{"formula": "wurtzite-structure Al₀.₇₅Sc₀.₂₅N with 6.25% cation-site occupancy by zirconium and 2.08% charge-compensating metal-site vacancies", "case": "(0001)-oriented film at +3% biaxial strain, single Al₃₂Sc₁₂Zr₃N₄₈ special quasirandom structure, monodomain", "xc": "r2SCAN+rVV10", "remark": "this method missed its lab check; functionals disagree widely", "effective piezoelectric coefficient d33,f of a clamped film along the film normal [pm/V]": 230.67}